{"formula": "Pt3Ta", "sg": "Pm-3m, cubic", "case": "+1% (110) biaxial strain", "xc": "r2SCAN", "mass per unit volume [g/cm³]": 20.08, "mean nearest-neighbour (NN) spacing [Å]": 2.780, "shortest bond length from Ta to its first coordination sphere [Å]": 2.780, "maximum first-shell Ta–neighbour separation r_max [Å]": 2.839, "relative change in the (110) interplanar spacing [%]": -1.103}
{"formula": "PbHgSe", "sg": "P4/nmm, tetragonal", "xc": "PBEsol", "mass per unit volume [g/cm³]": 9.811, "mean nearest-neighbour (NN) spacing [Å]": 2.928, "length of lattice vector a [Å]": 4.278, "Pb-site bond length averaged over the 6 nearest neighbours [Å]": 3.036}
{"formula": "CrMgRbI6", "sg": "P312, trigonal", "xc": "HSE06", "mass per unit volume [g/cm³]": 3.944, "mean nearest-neighbour (NN) spacing [Å]": 2.877, "length of lattice vector a [Å]": 7.339, "length of lattice vector c [Å]": 8.334, "I-site bond length averaged over the 2 nearest neighbours [Å]": 2.828}
{"formula": "Zn2Rh4HfCd", "sg": "P4/mmm, tetragonal", "xc": "r2SCAN", "mass per unit volume [g/cm³]": 11.63, "mean nearest-neighbour (NN) spacing [Å]": 2.652, "length of lattice vector a [Å]": 4.385, "length of lattice vector c [Å]": 6.189, "Cd-site bond length averaged over the 14 nearest neighbours [Å]": 2.900}
{"formula": "CoBa2PO6", "sg": "Fm-3m, cubic", "xc": "PBEsol", "mass per unit volume [g/cm³]": 6.662, "mean nearest-neighbour (NN) spacing [Å]": 1.985, "length of lattice vector a [Å]": 7.715, "Ba-site bond length averaged over the 12 nearest neighbours [Å]": 2.733}
{"formula": "TiPtS2Se2", "sg": "P-3m1", "xc": "r²SCAN+rVV10", "mass per unit volume [g/cm³]": 6.190, "mean nearest-neighbour (NN) spacing [Å]": 2.473, "length of lattice vector a [Å]": 3.571, "length of lattice vector c [Å]": 11.29, "Pt-site bond length averaged over the 6 nearest neighbours [Å]": 2.485}
{"formula": "Hf5SSe4Te5", "sg": "P3m1, trigonal", "xc": "r²SCAN+rVV10", "mass per unit volume [g/cm³]": 7.537, "mean nearest-neighbour (NN) spacing [Å]": 2.750, "length of lattice vector a [Å]": 3.836, "length of lattice vector c [Å]": 32.47, "Hf-site bond length averaged over the 6 nearest neighbours [Å]": 2.761}
{"formula": "HfAuSi2", "sg": "P4/nmm", "xc": "r2SCAN", "mass per unit volume [g/cm³]": 10.69, "mean nearest-neighbour (NN) spacing [Å]": 2.710, "length of lattice vector a [Å]": 3.817, "length of lattice vector c [Å]": 9.202, "Au-site bond length averaged over the 8 nearest neighbours [Å]": 2.690}
{"formula": "InLaSrO4", "sg": "I4mm, tetragonal", "xc": "r2SCAN", "mass per unit volume [g/cm³]": 6.291, "mean nearest-neighbour (NN) spacing [Å]": 2.173, "length of lattice vector a [Å]": 4.119, "length of lattice vector c [Å]": 12.61, "In-site bond length averaged over the 6 nearest neighbours [Å]": 2.116}
{"formula": "HgPt2Sc", "sg": "P4/mmm, tetragonal", "xc": "r2SCAN", "mass per unit volume [g/cm³]": 15.16, "mean nearest-neighbour (NN) spacing [Å]": 2.886, "length of lattice vector a [Å]": 4.187, "length of lattice vector c [Å]": 3.972, "Hg-site bond length averaged over the 12 nearest neighbours [Å]": 2.911}
{"formula": "Nb3IrPdIn3", "sg": "P-6", "xc": "r2SCAN", "mass per unit volume [g/cm³]": 10.31, "mean nearest-neighbour (NN) spacing [Å]": 2.809, "length of lattice vector a [Å]": 7.639, "length of lattice vector c [Å]": 2.938, "Nb-site bond length averaged over the 12 nearest neighbours [Å]": 2.941}
{"formula": "Ta2ScNaO6", "sg": "Fm-3m, cubic", "xc": "PBEsol", "mass per unit volume [g/cm³]": 7.070, "mean nearest-neighbour (NN) spacing [Å]": 2.140, "length of lattice vector a [Å]": 7.905, "Sc-site bond length averaged over the 12 nearest neighbours [Å]": 2.795}
{"formula": "ZrAl2O5", "sg": "Cmcm, orthorhombic", "xc": "PBEsol", "mass per unit volume [g/cm³]": 4.201, "mean nearest-neighbour (NN) spacing [Å]": 1.887, "length of lattice vector a [Å]": 3.646, "cell parameter along the b axis [Å]": 9.553, "length of lattice vector c [Å]": 10.22, "Zr-site bond length averaged over the 6 nearest neighbours [Å]": 2.091}
{"formula": "NbMn4Co", "sg": "F-43m", "xc": "PBEsol", "mass per unit volume [g/cm³]": 8.829, "mean nearest-neighbour (NN) spacing [Å]": 2.416, "length of lattice vector a [Å]": 6.539, "Mn-site bond length averaged over the 6 nearest neighbours [Å]": 2.312}
{"formula": "NiTa5", "sg": "C2/m, monoclinic", "xc": "r2SCAN", "mass per unit volume [g/cm³]": 15.77, "mean nearest-neighbour (NN) spacing [Å]": 2.764, "length of lattice vector a [Å]": 10.29, "cell parameter along the b axis [Å]": 3.314, "length of lattice vector c [Å]": 6.266, "lattice angle β of the conventional cell [°]": 108.2}
{"formula": "PtCo4Fe", "sg": "F-43m, cubic", "xc": "PBEsol", "mass per unit volume [g/cm³]": 11.57, "mean nearest-neighbour (NN) spacing [Å]": 2.444, "length of lattice vector a [Å]": 6.537, "Fe-site bond length averaged over the 16 nearest neighbours [Å]": 2.740}
{"formula": "MoNbF6", "sg": "Fm-3m, cubic", "xc": "PBEsol", "mass per unit volume [g/cm³]": 3.735, "length of lattice vector a [Å]": 8.136}
{"formula": "Au6PdHf", "sg": "C2/m, monoclinic", "case": "C2/m-type order, 83% pairs of dissimilar atoms", "xc": "r2SCAN", "mass per unit volume [g/cm³]": 17.44, "mean nearest-neighbour (NN) spacing [Å]": 2.852, "length of lattice vector a [Å]": 8.872, "cell parameter along the b axis [Å]": 12.68, "length of lattice vector c [Å]": 8.482, "lattice angle β of the conventional cell [°]": 118.6}
{"formula": "ScInB2N4", "sg": "I-42m, tetragonal", "xc": "HSE06", "mass per unit volume [g/cm³]": 5.103, "mean nearest-neighbour (NN) spacing [Å]": 1.767, "length of lattice vector a [Å]": 4.078, "length of lattice vector c [Å]": 9.292, "Sc-site bond length averaged over the 4 nearest neighbours [Å]": 2.045}
{"formula": "Zn2MgCl6", "sg": "C2/m, monoclinic", "xc": "r²SCAN+rVV10", "mass per unit volume [g/cm³]": 3.181, "mean nearest-neighbour (NN) spacing [Å]": 2.459, "length of lattice vector a [Å]": 15.53, "cell parameter along the b axis [Å]": 3.564, "length of lattice vector c [Å]": 7.131, "lattice angle β of the conventional cell [°]": 103.3}
{"formula": "AuYBa2O6", "sg": "P4/mmm, tetragonal", "case": "P4/mmm-type order, 67% pairs of dissimilar atoms", "xc": "r2SCAN", "mass per unit volume [g/cm³]": 7.217, "mean nearest-neighbour (NN) spacing [Å]": 2.228}
{"formula": "C4N5Te3", "sg": "P-1, triclinic", "xc": "r²SCAN+D3(BJ)", "mass per unit volume [g/cm³]": 4.230, "mean nearest-neighbour (NN) spacing [Å]": 1.536, "length of lattice vector a [Å]": 4.390, "cell parameter along the b axis [Å]": 9.083, "length of lattice vector c [Å]": 10.22, "Te-site bond length averaged over the 2 nearest neighbours [Å]": 2.025}
{"formula": "Ga2CoS4", "sg": "P-3m1, trigonal", "xc": "rVV10", "mass per unit volume [g/cm³]": 3.937, "mean nearest-neighbour (NN) spacing [Å]": 2.312, "length of lattice vector a [Å]": 3.641, "length of lattice vector c [Å]": 12.00, "Co-site bond length averaged over the 6 nearest neighbours [Å]": 2.375}
{"formula": "L12 Al3U", "case": "uniaxially strained by +0.75% along [001]", "xc": "PBEsol", "remark": "not the ground state", "mass per unit volume [g/cm³]": 7.030, "mean nearest-neighbour (NN) spacing [Å]": 2.977, "shortest bond length from U to its first coordination sphere [Å]": 2.977, "maximum first-shell U–neighbour separation r_max [Å]": 2.991, "average Poisson strain [%]": -0.184, "measured": "unstrained Al3U (AuCu3 type, Pm-3m): density 6.7 g/cm³ (X-ray density)"}